One impact of a neutral 50 eV Ar atom on reorganized amorphous Si3N4 network with fluorine and NH present (0° off-normal, 0 K slab, initial line of flight 0.33 Å from H (z = 1.0 Å) and 0.78 Å from N (z = 1.8 Å), depth z positive into the slab from the outermost host atom) was studied in r2SCAN molecular dynamics (remark: one trajectory, not a mean; a learned potential made the glass), where its projectile KE after 0.8 fs equals 50.04 eV, its projectile KE after 5 fs equals 49.97 eV, its projectile KE after 9.2 fs equals 48.89 eV, its projectile KE after 13.5 fs equals 42.50 eV, its projectile KE after 16.9 fs equals 32.90 eV and its projectile KE after 18.4 fs equals 28.92 eV.